DFT results

| crystal | symmetry | system | method | result |
|---|---|---|---|---|
| SrCd₅ | P6/mmm, No. 191 | - | PET-OMAD-S (machine-learned potential) | modulus of rigidity (Hill average) 10.64 GPa; Young's modulus E in the Hill approximation 29.27 GPa; elastic tensor component C11 80.19 GPa; elastic tensor component C12 42.16 GPa; elastic tensor component C13 27.62 GPa; elastic tensor component C33 36.71 GPa |
| MgZn₂S₂Se | P3m1, No. 156 | - | PET-MAD-S 1.6 (machine-learned potential) | modulus of rigidity (Hill average) 27.64 GPa; Young's modulus E in the Hill approximation 72.46 GPa; elastic tensor component C11 108.7 GPa; elastic tensor component C12 44.95 GPa; elastic tensor component C13 37.59 GPa; elastic tensor component C33 117.0 GPa |
| ordered HgBeS₀.₅Se₁.₅ | P3m1, No. 156 | - | PBEsol | modulus of rigidity (Hill average) 18.88 GPa; Young's modulus E in the Hill approximation 51.41 GPa; elastic tensor component C11 82.83 GPa; elastic tensor component C12 41.12 GPa; elastic tensor component C13 44.17 GPa; elastic tensor component C33 152.4 GPa |
| ordered KMgAs₀.₅P₀.₅ | P2₁/m, No. 11 | (2,2) superlattice | PBEsol | modulus of rigidity (Hill average) 20.30 GPa; Young's modulus E in the Hill approximation 49.84 GPa; VRH Poisson's ratio 0.228; isotropic aggregate V_P 4.770 km/s; speed of sound (shear waves, polycrystal) 2.833 km/s; Debye temperature from elastic constants 317.5 K |
| Ca₂P₂O₇ | C2/m, No. 12 | - | MACE-MPA-0+D3(BJ) (machine-learned potential) | modulus of rigidity (Hill average) 44.14 GPa; Young's modulus E in the Hill approximation 114.3 GPa; VRH Poisson's ratio 0.295; isotropic aggregate V_P 7.211 km/s; speed of sound (shear waves, polycrystal) 3.890 km/s; Debye temperature from elastic constants 547.7 K |
| K₂SrO₂ | P3̄m1, No. 164 | - | PBEsol | modulus of rigidity (Hill average) 7.53 GPa; Young's modulus E in the Hill approximation 18.44 GPa; elastic tensor component C11 62.84 GPa; elastic tensor component C12 14.71 GPa; elastic tensor component C13 3.01 GPa; elastic tensor component C33 3.35 GPa |
| Ti₃VC₂P₂ | P3m1, No. 156 | - | PET-OMAD-S (machine-learned potential) | modulus of rigidity (Hill average) 135.5 GPa; Young's modulus E in the Hill approximation 330.8 GPa; elastic tensor component C11 319.8 GPa; elastic tensor component C12 111.6 GPa; elastic tensor component C13 137.2 GPa; elastic tensor component C33 377.3 GPa |
| Mg4Sn3GeAs8 | P1 | - | PET-OMAD-S (machine-learned potential) | modulus of rigidity (Hill average) 20.91 GPa; Young's modulus E in the Hill approximation 54.95 GPa; VRH Poisson's ratio 0.314; isotropic aggregate V_P 4.209 km/s; speed of sound (shear waves, polycrystal) 2.193 km/s; Debye temperature from elastic constants 244.0 K |